First-principles data

Q: What does SevenNet-0 (machine-learned potential) give for Hg₃AuSr₄ (Pmm2, #25)?
A: The lowest Γ-point phonon frequency excluding acoustic modes (imaginary reported as negative) is 22.60 cm-1.

Task: estimate the PET-OMat-S (machine-learned potential) result for Pd₂Mo₂GeSi (Pmc2₁, #26).
Answer: lowest Γ-point phonon frequency excluding acoustic modes (imaginary reported as negative) 94.69 cm-1

Q: What does GAM give for In4Al2SbAs5 (P3m1)?
A: The lowest Γ-point phonon frequency excluding acoustic modes (imaginary reported as negative) is 24.83 cm-1.

Q: What does PET-OMat-S (machine-learned potential) give for RhRuHf₆ (I4/mmm, #139)?
A: The lowest Γ-point phonon frequency excluding acoustic modes (imaginary reported as negative) is 85.09 cm-1.

Task: estimate the DFT (PBEsol) result for HfZrO4 (P-4m2) (+2.4% biaxial strain in the (001) plane, other dimensions held).
Answer: lowest Γ-point phonon frequency excluding acoustic modes (imaginary reported as negative) -46.64 cm-1, average high-frequency dielectric constant 5.382, long-wavelength refractive index n_∞ averaged over polarisation directions 2.320 and birefringence (n_e − n_o) -0.174

Q: What does MACE-MPA-0 (machine-learned potential) give for Ca2HfBiO6 (R3)?
A: The lowest Γ-point phonon frequency excluding acoustic modes (imaginary reported as negative) is 135.7 cm-1.

Q: What does MACE-MPA-0 (machine-learned potential) give for GaAu₃Ca (I4mm, #107)?
A: The lowest Γ-point phonon frequency excluding acoustic modes (imaginary reported as negative) is 32.55 cm-1.

Q: What does PET-OMat-S (machine-learned potential) give for Fe₂Y (Fd3̄m, #227)?
A: The lowest Γ-point phonon frequency excluding acoustic modes (imaginary reported as negative) is 139.6 cm-1.

Task: estimate the DFT (r2SCAN) result for Cu2HfP2 (P-3m1) (-0.5% biaxial strain in the (0001) plane).
Answer: lowest Γ-point phonon frequency excluding acoustic modes (imaginary reported as negative) 111.5 cm-1

Q: What does SevenNet-l3i5 (machine-learned potential) give for Cu₂LuLaCa₂Se₆ (Pm, #6)?
A: The lowest Γ-point phonon frequency excluding acoustic modes (imaginary reported as negative) is 42.27 cm-1.

Task: estimate the DFT (PBEsol) result for V₅Zr (Cmmm, #65).
Answer: lowest Γ-point phonon frequency excluding acoustic modes (imaginary reported as negative) 58.90 cm-1

Q: What does rVV10 give for PtTaSe₂Te₂ (P3̄m1, #164)?
A: The lowest Γ-point phonon frequency excluding acoustic modes (imaginary reported as negative) is 23.63 cm-1.

Q: What does MACE-MPA-0 (machine-learned potential) give for LaAuGa2Al4 (P4/mmm)?
A: The lowest Γ-point phonon frequency excluding acoustic modes (imaginary reported as negative) is 63.96 cm-1.

Q: What does DFT (r2SCAN) give for USbTe (I4/mmm, #139) (remark: doubtful)?
A: The lowest Γ-point phonon frequency excluding acoustic modes (imaginary reported as negative) is 52.97 cm-1.

Task: estimate the MACE-MPA-0 (machine-learned potential) result for Li4CdN2 (C2/m).
Answer: lowest Γ-point phonon frequency excluding acoustic modes (imaginary reported as negative) 126.3 cm-1

Q: What does DFT (PBEsol) give for Fe₂USi₂ (I4/mmm, #139) (+0.75% biaxial strain parallel to (001))?
A: The lowest Γ-point phonon frequency excluding acoustic modes (imaginary reported as negative) is 96.59 cm-1.

Task: estimate the PET-OMat-S (machine-learned potential) result for SnAu₅Mg (P4/mmm, #123).
Answer: lowest Γ-point phonon frequency excluding acoustic modes (imaginary reported as negative) 42.78 cm-1

Task: estimate the SevenNet-0 (machine-learned potential) result for Ni₅Cu₅Co₂ (C2/m, #12).
Answer: lowest Γ-point phonon frequency excluding acoustic modes (imaginary reported as negative) 108.3 cm-1

Q: What does hybrid DFT (HSE06) give for Ti2VAu (Ama2)?
A: The lowest Γ-point phonon frequency excluding acoustic modes (imaginary reported as negative) is 107.5 cm-1.

Q: What does PET-OMat-S (machine-learned potential) give for GaFeZr₂C (P4/mmm, #123) (remark: not the ground state)?
A: The lowest Γ-point phonon frequency excluding acoustic modes (imaginary reported as negative) is 51.62 cm-1.

Q: What does DFT (PBEsol) give for GaCoMoC (P6̄m2, #187)?
A: The lowest Γ-point phonon frequency excluding acoustic modes (imaginary reported as negative) is 84.24 cm-1.

Q: What does DFT (PBEsol) give for Sr₂SbTaO₆ (R3̄, #148) (at a pressure of 6 GPa)?
A: The lowest Γ-point phonon frequency excluding acoustic modes (imaginary reported as negative) is -63.35 cm-1.

Task: estimate the DFT (PBEsol) result for silicon diphosphate (SiP₂O₇) (P6₃/m, #176) (-1% biaxial strain parallel to (0001)).
Answer: lowest Γ-point phonon frequency excluding acoustic modes (imaginary reported as negative) 92.75 cm-1, average high-frequency dielectric constant 2.658, long-wavelength refractive index n_∞ averaged over polarisation directions 1.630 and birefringence (n_e − n_o) 0.006

Task: estimate the PET-MAD-S 1.6 (machine-learned potential) result for Ni₂La₃N₆ (I4/mmm, #139) (remark: not the ground state).
Answer: lowest Γ-point phonon frequency excluding acoustic modes (imaginary reported as negative) 84.66 cm-1